First-principles data

- h-BN, Ba_B: r²SCAN+rVV10 (remark: the spin is unsure) unpaired electrons (charge +1) 2, unpaired electrons (charge 0) 1, unpaired electrons (charge -1) 0.0
- HfO2 (Pca21), Cu_i: r2SCAN meta-GGA (remark: the spin is unsure; a lower state may be missing) unpaired electrons (charge +3) 0.0, unpaired electrons (charge +2) 1, unpaired electrons (charge +1) 0.0, unpaired electrons (charge -1) 0.0, local moment on the Cu atom (charge +2, in its PAW sphere) 0.55 μB
- ZrO2 (Pca21), Li_Zr: r2SCAN meta-GGA unpaired electrons (charge +1) 0.0, unpaired electrons (charge 0) 1, unpaired electrons (charge -1) 0.0, unpaired electrons (charge -3) 0.0, local moment on the Li atom (charge 0, in its PAW sphere) 0.00 μB
- AlSb (F-43m), interstitial W: r²SCAN+rVV10 (remark: the spin is unsure; a lower state may be missing) unpaired electrons (charge +2) 2, unpaired electrons (charge +1) 1, unpaired electrons (charge 0) 0.0, unpaired electrons (charge -1) 1, local moment on the W atom (charge +2, in its PAW sphere) 1.33 μB, local moment on the W atom (charge +1, in its PAW sphere) 0.67 μB
- zinc-blende Ge0.5Si0.5 (F-43m), As_Ge: r2SCAN meta-GGA unpaired electrons (charge +1) 0.0, unpaired electrons (charge 0) 1, local moment on the As atom (charge 0, in its PAW sphere) 0.04 μB
- alpha-As2Se3, C_As, occupying 4e with 3 Se neighbours at an average 2.42 Å: r²SCAN+rVV10 unpaired electrons (charge +1) 0.0, unpaired electrons (charge 0) 1, unpaired electrons (charge -1) 0.0, local moment on the C atom (charge 0, in its PAW sphere) 0.31 μB
- rutile (TiO2), Pd_Ti: r2SCAN meta-GGA (remark: the spin is unsure) unpaired electrons (charge 0) 0.0, unpaired electrons (charge -1) 1, unpaired electrons (charge -2) 2, local moment on the Pd atom (charge -1, in its PAW sphere) 0.56 μB, local moment on the Pd atom (charge -2, in its PAW sphere) 1.22 μB
- rutile SnO2 (P42/mnm), Ir on Sn's site: r2SCAN meta-GGA (remark: the spin is unsure) unpaired electrons (charge +3) 0.0, unpaired electrons (charge +2) 1, unpaired electrons (charge +1) 2, unpaired electrons (charge 0) 1, local moment on the Ir atom (charge +2, in its PAW sphere) 0.54 μB, local moment on the Ir atom (charge +1, in its PAW sphere) 1.16 μB
- cubic Sc2O3, Si_i: r2SCAN meta-GGA (remark: the spin is unsure; a lower state may be missing) unpaired electrons (charge +4) 0.0, unpaired electrons (charge +2) 0.0, unpaired electrons (charge 0) 0.0, unpaired electrons (charge -1) 1, unpaired electrons (charge -2) 0.0, local moment on the Si atom (charge -1, in its PAW sphere) 0.04 μB
- cubic Y2O3, Nb_Y, substitutional site 8a, coordination number 6 with O ligands, mean bond length at the site 2.28 Å: r2SCAN meta-GGA (remark: the spin is unsure) unpaired electrons (charge +2) 0.0, unpaired electrons (charge +1) 1, unpaired electrons (charge 0) 2, unpaired electrons (charge -1) 3, local moment on the Nb atom (charge +1, in its PAW sphere) 0.72 μB, local moment on the Nb atom (charge 0, in its PAW sphere) 1.42 μB
- YAl3N4 (Cm), Sb_Y, ordered phase of the alloy: r2SCAN meta-GGA unpaired electrons (charge +2) 0.0, unpaired electrons (charge +1) 1, unpaired electrons (charge 0) 0.0, local moment on the Sb atom (charge +1, in its PAW sphere) 0.12 μB
- cubic BAs (F-43m), Co on B's site: r2SCAN meta-GGA unpaired electrons (charge +1) 1, unpaired electrons (charge 0) 2, local moment on the Co atom (charge +1, in its PAW sphere) 0.96 μB, local moment on the Co atom (charge 0, in its PAW sphere) 1.49 μB
- C (Fd-3m), Au on C's site: r2SCAN meta-GGA (remark: the spin is unsure) unpaired electrons (charge +2) 1, unpaired electrons (charge -1) 2, unpaired electrons (charge -2) 1, local moment on the Au atom (charge +2, in its PAW sphere) 0.24 μB, local moment on the Au atom (charge -1, in its PAW sphere) 0.52 μB, local moment on the Au atom (charge -2, in its PAW sphere) 0.27 μB
- B4C (Cm), N_i: r2SCAN meta-GGA (remark: the spin is unsure; a lower state may be missing) unpaired electrons (charge 0) 1, unpaired electrons (charge -1) 0.0, local moment on the N atom (charge 0, in its PAW sphere) 0.39 μB
- wurtzite ZnO, Cu_Zn: r2SCAN meta-GGA (remark: the spin is unsure) unpaired electrons (charge +1) 2, unpaired electrons (charge 0) 1, unpaired electrons (charge -1) 0.0, local moment on the Cu atom (charge +1, in its PAW sphere) 0.82 μB, local moment on the Cu atom (charge 0, in its PAW sphere) 0.67 μB
- B-Ta2O5, Pd_i: r2SCAN meta-GGA (remark: the spin is unsure; a lower state may be missing) unpaired electrons (charge +4) 0.0, unpaired electrons (charge +3) 1, unpaired electrons (charge +1) 1, unpaired electrons (charge 0) 0.0, local moment on the Pd atom (charge +3, in its PAW sphere) 0.57 μB, local moment on the Pd atom (charge +1, in its PAW sphere) 0.72 μB